Within r²SCAN, the (11-20) surface of Cr4AlGeC2 (P-6m2) (7.1 Å film) (remark: doubtful) is found to have a magnetic moment of 0.83 μB per atom.